First-principles data

According to HSE06 ΔSCF on r2SCAN+rVV10 geometries, an N atom (bonded to 2 H and C, and to Hf of the surface; donating an H bond to O) of intact adsorbed MeNH2 on hydroxylated m-HfO2(-111) with terminal and bridging OH coverages of 2.3 and 2.3 nm⁻² (adsorbate coverage of 0.76 per nm²) (remark: not checked against measurements) has a core-level N 1s binding-energy shift (relative to N bonded to 2 H and C in gaseous MeNH2) of -0.35 eV.